1. PdCo7Si16 (Fm-3m): r²SCAN, harmonic lowest optical phonon at Γ (negative if imaginary) by r2SCAN 101 cm⁻¹, highest phonon at Γ without the LO shift by r2SCAN 428 cm⁻¹, lowest phonon among the waves that double the cell (negative if imaginary) by r2SCAN 76 cm⁻¹, most imaginary phonon (negative, or 0 if there is none) by r2SCAN 0 cm⁻¹, top of the phonon spectrum by r2SCAN 428 cm⁻¹, mean phonon frequency by r2SCAN 289 cm⁻¹
2. FeGa3 (iron trigallide) (P42/mnm), interstitial beryllium atom: r²SCAN volume that one added Be atom takes up 9.0 Å³, change of the cell's net moment with one Be atom added 1.94 μB
3. Na3GeTe3 (P21/c): r²SCAN+rVV10 elongation of the equilibrium shape 1.06, flatness of the equilibrium shape 1.077, share of the equilibrium shape on its main form of face 31 %, mean surface energy of the equilibrium shape 0.30 J/m², formation energy of a 5 nm particle -0.700 eV per atom, sphericity of the equilibrium shape 0.91
4. GaAs (gallium arsenide), germanium substitutional on arsenic: the study of a defect (r²SCAN, against HSE06's band edges) defect's formation energy in mid-gap, under the growth that favours it 0.13 eV